{"formula": "4H-SiC(0001), with one H on each top Si atom, after adsorbing 6.1 HF per nm²", "case": "0.98 nm² cell", "xc": "r2SCAN+rVV10", "remark": "a rebuilt layer, which a real surface needn't reach; from a provisional projection; on the hexagonally stacked one of this polytype's two terraces", "average ICOHP of uncleaved silicon–carbon back bonds before the surface is modified (raised surface Si with 3 added F attached) [eV]": -7.02, "avg. intact Si-C back-bond ICOHP (after modification, lifted surface Si bonded to 3 added F) [eV]": -7.56}